Computed values

At the GGA-PBE level, ZrSiC2 [Pmc21] shows an energy of formation of -0.13 eV/atom.